{"formula": "La2Pd2Al", "sg": "C2/c", "xc": "DFT-r2SCAN", "magnitude of CQ(Pd) [MHz]": 271, "Pd NQR frequency ν_NQR (highest line) [MHz]": 81.1, "principal EFG component Vzz at the Al site [×10²¹ V/m²]": -0.60, "(Vxx − Vyy)/Vzz at the Al site": 0.08, "magnitude of CQ(Al) [MHz]": 2.13, "Al NQR frequency ν_NQR (highest line) [MHz]": 0.637}
{"formula": "Cu4Ca2GeSi", "sg": "P-3m1", "xc": "DFT-r2SCAN", "magnitude of CQ(Ge) [MHz]": 24.3, "Ge NQR frequency ν_NQR (highest line) [MHz]": 4.04, "principal EFG component Vzz at the Si site [×10²¹ V/m²]": 1.94, "(Vxx − Vyy)/Vzz at the Si site": 0.00}
{"formula": "YbNaRb2Br6", "sg": "Fm-3m", "xc": "r2SCAN+rVV10", "magnitude of CQ(Na) [MHz]": 0.039, "Na NQR frequency ν_NQR (highest line) [MHz]": 0.019, "principal EFG component Vzz at the Br site [×10²¹ V/m²]": 8.77, "(Vxx − Vyy)/Vzz at the Br site": 0.24, "magnitude of CQ(Br) [MHz]": 65.5, "Br NQR frequency ν_NQR (highest line) [MHz]": 33.0}
{"formula": "CoRbTeO6", "sg": "P312", "xc": "r2SCAN+U", "magnitude of CQ(Co) [MHz]": 160, "Co NQR frequency ν_NQR (highest line) [MHz]": 34.3, "principal EFG component Vzz at the Te site [×10²¹ V/m²]": 3.54, "(Vxx − Vyy)/Vzz at the Te site": 0.00, "principal EFG component Vzz at the O site [×10²¹ V/m²]": -10.5, "(Vxx − Vyy)/Vzz at the O site": 0.90}
{"formula": "MnTiGe", "sg": "P-62m", "xc": "DFT-r2SCAN", "magnitude of CQ(Mn) [MHz]": 9.76, "Mn NQR frequency ν_NQR (highest line) [MHz]": 2.87}
{"formula": "ZnPd14V", "sg": "P4/mmm", "xc": "DFT-r2SCAN", "magnitude of CQ(Zn) [MHz]": 0.519, "Zn NQR frequency ν_NQR (highest line) [MHz]": 0.156}
{"formula": "ZnPd2Ba", "sg": "Pmmn", "xc": "DFT-r2SCAN", "magnitude of CQ(Pd) [MHz]": 146, "Pd NQR frequency ν_NQR (highest line) [MHz]": 43.8, "principal EFG component Vzz at the Zn site [×10²¹ V/m²]": 6.28, "(Vxx − Vyy)/Vzz at the Zn site": 0.16, "magnitude of CQ(Zn) [MHz]": 18.5, "Zn NQR frequency ν_NQR (highest line) [MHz]": 5.53}
{"formula": "InGdBa3S6", "sg": "R-3c", "xc": "r2SCAN+rVV10", "magnitude of CQ(Gd) [MHz]": 426, "Gd NQR frequency ν_NQR (highest line) [MHz]": 213, "principal EFG component Vzz at the In site [×10²¹ V/m²]": -1.73, "(Vxx − Vyy)/Vzz at the In site": 0.00, "magnitude of CQ(In) [MHz]": 32.4, "In NQR frequency ν_NQR (highest line) [MHz]": 5.39}
{"formula": "Nb2BaK2O7", "sg": "I4/mmm", "xc": "DFT-r2SCAN", "magnitude of CQ(Ba) [MHz]": 16.8, "Ba NQR frequency ν_NQR (highest line) [MHz]": 8.39, "principal EFG component Vzz at the Nb site [×10²¹ V/m²]": -6.26, "(Vxx − Vyy)/Vzz at the Nb site": 0.00, "magnitude of CQ(Nb) [MHz]": 48.5, "Nb NQR frequency ν_NQR (highest line) [MHz]": 8.08}
{"formula": "Co2NbZr", "sg": "P2_1/m", "xc": "DFT-r2SCAN", "magnitude of CQ(Nb) [MHz]": 26.0, "Nb NQR frequency ν_NQR (highest line) [MHz]": 4.25}
{"formula": "HgAgTeI", "sg": "R3m", "xc": "r2SCAN+rVV10", "magnitude of CQ(I) [MHz]": 83.9, "I NQR frequency ν_NQR (highest line) [MHz]": 25.2}
{"formula": "SrBr2·6H2O", "sg": "P321", "xc": "r2SCAN+rVV10", "magnitude of CQ(Br) [MHz]": 43.9, "Br NQR frequency ν_NQR (highest line) [MHz]": 22.0}
{"formula": "CuPd5Ge", "sg": "C2/c", "xc": "DFT-r2SCAN", "magnitude of CQ(Ge) [MHz]": 33.3, "Ge NQR frequency ν_NQR (highest line) [MHz]": 5.34}
{"formula": "Sr2CuIn7", "sg": "P-4m2", "xc": "DFT-r2SCAN", "magnitude of CQ(Cu) [MHz]": 9.87, "Cu NQR frequency ν_NQR (highest line) [MHz]": 4.93}
{"formula": "C26H18Br2Cl2CuN4O6S2", "sg": "P-1", "xc": "r2SCAN+rVV10", "magnitude of CQ(S) [MHz]": 7.76, "S NQR frequency ν_NQR (highest line) [MHz]": 3.89, "principal EFG component Vzz at the Br site [×10²¹ V/m²]": 75.3, "(Vxx − Vyy)/Vzz at the Br site": 0.07, "magnitude of CQ(Br) [MHz]": 562, "Br NQR frequency ν_NQR (highest line) [MHz]": 281}
{"formula": "Rb2MgTe2O6", "sg": "R-3m", "xc": "DFT-r2SCAN", "magnitude of CQ(Mg) [MHz]": 1.15, "Mg NQR frequency ν_NQR (highest line) [MHz]": 0.346, "principal EFG component Vzz at the Te site [×10²¹ V/m²]": -40.5, "(Vxx − Vyy)/Vzz at the Te site": 0.00, "principal EFG component Vzz at the O site [×10²¹ V/m²]": 10.2, "(Vxx − Vyy)/Vzz at the O site": 0.01}
{"formula": "LiPdGaF6", "sg": "P-31c", "xc": "DFT-r2SCAN", "magnitude of CQ(Ga) [MHz]": 4.14, "Ga NQR frequency ν_NQR (highest line) [MHz]": 2.07, "principal EFG component Vzz at the F site [×10²¹ V/m²]": 10.7, "(Vxx − Vyy)/Vzz at the F site": 0.62}
{"formula": "CrK2H2F8", "sg": "P2_1/c", "xc": "r2SCAN+U", "magnitude of CQ(Cr) [MHz]": 27.4, "Cr NQR frequency ν_NQR (highest line) [MHz]": 13.7, "principal EFG component Vzz at the H site [×10²¹ V/m²]": 2.75, "(Vxx − Vyy)/Vzz at the H site": 0.02, "magnitude of CQ(H) [MHz]": 0.190, "H NQR frequency ν_NQR (highest line) [MHz]": 0.143}
{"formula": "Ca2GeO4", "sg": "Fddd", "xc": "DFT-r2SCAN", "magnitude of CQ(Ge) [MHz]": 27.1, "Ge NQR frequency ν_NQR (highest line) [MHz]": 4.34, "principal EFG component Vzz at the O site [×10²¹ V/m²]": 7.97, "(Vxx − Vyy)/Vzz at the O site": 0.29, "magnitude of CQ(O) [MHz]": 4.94, "O NQR frequency ν_NQR (highest line) [MHz]": 1.46}
{"formula": "GaMnIBr4", "sg": "P-1", "xc": "r2SCAN+U+rVV10", "magnitude of CQ(Ga) [MHz]": 12.3, "Ga NQR frequency ν_NQR (highest line) [MHz]": 6.25, "principal EFG component Vzz at the I site [×10²¹ V/m²]": -22.9, "(Vxx − Vyy)/Vzz at the I site": 0.20, "magnitude of CQ(I) [MHz]": 381, "I NQR frequency ν_NQR (highest line) [MHz]": 113}
{"formula": "Co2Ba4Se4I5", "sg": "I4/m", "xc": "r2SCAN+rVV10", "magnitude of CQ(Co) [MHz]": 101, "Co NQR frequency ν_NQR (highest line) [MHz]": 21.7, "principal EFG component Vzz at the Se site [×10²¹ V/m²]": -16.1, "(Vxx − Vyy)/Vzz at the Se site": 0.75}
{"formula": "In2Pd3Mn", "sg": "P4/mmm", "xc": "DFT-r2SCAN", "magnitude of CQ(In) [MHz]": 38.1, "In NQR frequency ν_NQR (highest line) [MHz]": 6.35}
{"formula": "Ag5Ge2O6", "sg": "P-31m", "xc": "DFT-r2SCAN", "magnitude of CQ(O) [MHz]": 4.82, "O NQR frequency ν_NQR (highest line) [MHz]": 1.43}
{"formula": "NpThMgO6", "sg": "P-31c", "xc": "r2SCAN+U", "magnitude of CQ(Th) [MHz]": 957, "Th NQR frequency ν_NQR (highest line) [MHz]": 287, "principal EFG component Vzz at the O site [×10²¹ V/m²]": 2.48, "(Vxx − Vyy)/Vzz at the O site": 0.66, "magnitude of CQ(O) [MHz]": 1.54, "O NQR frequency ν_NQR (highest line) [MHz]": 0.430}